Calculated properties

In the lab, CaO (NaCl structure, Fm-3m) shows a smallest direct gap of 6.88 eV (2 K, at X). In the lab, CaO (lime, cubic, Fm-3m) shows a density of 3.3 g/cm³. We ran r²SCANh on rock-salt CaO [Fm-3m] (no spin) and found that its calculated least direct gap is 5.48 eV and its density is 3.39 g/cm³.
When BiLaO3 [R3c, No. 161] is calculated with r²SCAN, the calculated least direct gap is 3.82 eV.
We ran HSE on Ag2STe3 [P2_1/c, No. 14] and found that its calculated least direct gap is 0.98 eV, its calculated band gap with spin-orbit coupling is 0.91 eV, its density is 5.45 g/cm³ and its energy above competing phases is 44 meV/atom.
When hexagonal GaO3Y [P6_3cm, No. 185] is calculated with HSE, the calculated least direct gap is 4.73 eV and the calculated band gap with spin-orbit coupling is 4.71 eV.
When CuZn2AlS4 [I-4] is calculated with HSE, the calculated least direct gap is 3.05 eV.
We ran HSE on Al5In3O12 [Ia-3d, No. 230] and found that its calculated least direct gap is 4.32 eV, its density is 5.40 g/cm³ and its energy above competing phases is 58 meV/atom.
When Cu2MgSnS4 (I-42m) is measured, the band gap is 1.6 eV. When copper magnesium tin sulfide [I-42m, No. 121] is calculated with r²SCAN, the calculated least direct gap is 0.62 eV.
We ran HSE on As2O6Sr [P-31m, No. 162] and found that its calculated least direct gap is 5.95 eV.